Calculated properties

trigonal strontium magnesium fluoride (SrMg2F6) (P-31m) by PET-MAD-S 1.6+D3(BJ) (machine-learned potential) (remark: without LO-TO splitting) → highest zone-center phonon frequency 486 cm⁻¹
trigonal intermetallic Ag2Al7 (P-31m) by DFT (r2SCAN) → lattice constant a 5.007 Å, lattice constant c 6.749 Å, density 4.584 g/cm³, mean distance to the nearest neighbour 2.782 Å
orthorhombic vanadium nickel silicide (V2NiSi2) (Immm) by r²SCAN+rVV10 → volume 12.4 Å³ per atom
tetragonal In2P3N5 (I-4m2), external pressure of 2 GPa by TASK → density of states within about 0.2 eV of the Fermi level 0.232 states/eV per atom
tetragonal intermetallic Mg4RhAg (P4/mmm) by AM05 → lowest optical phonon at the zone centre (negative if imaginary) 69.40 cm⁻¹
orthorhombic intermetallic NbAu (Pmma), fixed NbPt cell by DFT (r2SCAN) → calculated band gap 0.00 eV
tetragonal ordered K2Te0.5Se0.5 (P4/mmm) by vdW-DF3-opt2 → mean electron effective mass 0.30 electron masses
orthorhombic titanium niobium silicide (Ti3Nb3Si4) (Amm2) by PET-OMAD-S (machine-learned potential) (remark: without LO-TO splitting) → highest zone-center phonon frequency 465 cm⁻¹
AgBS2 (I-42d) by DFT (r2SCAN) (remark: doubtful) → hole mass (harmonic mean over directions) 0.816 m_e
cubic TiSiO4 (F-43m) by hybrid DFT (HSE06) → formation energy -3.09 eV per atom
hexagonal titanium tantalum aluminum carbide (Ti6TaAlC4) (P-6m2) by DFT (PBEsol) → formation energy -0.74 eV per atom
orthorhombic Ni2MoWGe4Si4 (C222) by hybrid DFT (HSE06) → formation energy 0.16 eV per atom
1T-PtTe2, +2.25% [1-100]/[11-20] shear strain by vdW-DF3-opt2 → density of states within about 0.2 eV of the Fermi level 0.427 states/eV per atom, mean Fermi velocity 5.566 10⁵ m/s, energy relative to the unstrained cell 2.047 meV/atom, shear stress 1.148 GPa
VTa (P4/nmm) by MACE-MPA-0 (machine-learned potential) → formation energy 0.04 eV per atom
cubic intermetallic Ni2In (Fd-3m), fixed Cu2In cell by MS-PBEl → net magnetic moment 0.18 μB per atom
orthorhombic intermetallic MoPt (Pmma), under uniaxial strain of +0.5% in the [001] direction by DFT (r2SCAN) → density of states within about 0.2 eV of the Fermi level 0.652 states/eV per atom, mean Fermi velocity 4.044 10⁵ m/s, energy relative to the unstrained cell 0.422 meV/atom, uniaxial stress, positive in tension 2.056 GPa
tetragonal vanadium gallium germanide (V4GaGe) (P4/mmm) by MACE-MPA-0 (machine-learned potential) → lowest optical phonon at the zone centre (negative if imaginary) 117.5 cm⁻¹
Sc2TiN2 (R-3m) by DFT (r2SCAN) (remark: doubtful) → Drude plasma energy (mean over directions) 2.425 eV, Drude plasma energy (along c) 1.563 eV
orthorhombic potassium silver zirconium sulfide (K2Ag2ZrS4) (C222) by DFT (PBEsol) → formation energy -1.03 eV per atom
tetragonal Na2BaSiTe4 (I-42m) by DFT (PBEsol) (remark: doubtful: two programs disagree under PBEsol) → lowest optical phonon at the zone centre (negative if imaginary) 33.58 cm⁻¹
zinc-blende MgSe, +2.4% (111) biaxial strain, out-of-plane dimension fixed by DFT (PBEsol) (remark: without LO-TO splitting) → highest zone-center phonon frequency 253 cm⁻¹
monoclinic barium strontium lead sulfide (Ba3SrPb2S8) (C2) by DFT (PBEsol) → static dielectric constant 13.2
Ru3Si2 (P-3m1) by DFT (PBEsol) → formation energy -0.35 eV per atom
Bi2H2ClI3 (P3m1) by HSE06+D3 → density 6.516 g/cm³, mean distance to the nearest neighbour 2.719 Å, lattice constant a 4.009 Å, lattice constant c 15.31 Å, mean distance from the Bi site to its 3 nearest neighbours 2.315 Å
Ba2ScFeO6 (Fm-3m) by r²SCAN-L (remark: not the ground state) → largest spin moment on one atom 2.247 μB
orthorhombic intermetallic La2PdIrMg4 (Amm2) by DFT (PBEsol) → elastic Debye temperature 252.7 K
orthorhombic indium aluminum phosphide (In5AlP6) (Pmm2) by PET-OMAD-S (machine-learned potential) → shear modulus (Hill average) 32.00 GPa, Young's modulus (Hill average) 82.84 GPa, Poisson's ratio (Hill average) 0.294, Vickers hardness (empirical estimate) 4.833 GPa, longitudinal speed of sound in a polycrystal 4.968 km/s, transverse speed of sound in a polycrystal 2.683 km/s
CsCl-type MnRh, (110) biaxial strain, ε = +1.6% by r²SCAN+rVV10 → density of states within about 0.2 eV of the Fermi level 0.885 states/eV per atom, mean Fermi velocity 3.819 10⁵ m/s, spin polarisation near the Fermi level 66.00 %, largest spin moment on one atom 3.733 μB, energy relative to the unstrained cell 7.372 meV/atom, mean in-plane stress, positive in tension 5.037 GPa [expt.: unstrained MnRh (tetragonal CuAu (L1_0) type, P4/mmm): ordered moment = 2.3 μB (for Mn, 77 K, neutron diffraction)]
monoclinic Al2BNP2 (Cm) by DFT-LDA → formation energy -0.71 eV per atom
Mg2Ge3S3Se2 (R-3m) by optB88-vdW → calculated smallest direct gap 0.823 eV
monoclinic In2Al2N3As (Pm) by DFT (r2SCAN) → lowest optical phonon at the zone centre (negative if imaginary) 62.49 cm⁻¹
monoclinic La4SeS3Po2 (Cm) by DFT (r2SCAN) → longitudinal speed of sound in a polycrystal 3.714 km/s, transverse speed of sound in a polycrystal 1.922 km/s, elastic Debye temperature 201.7 K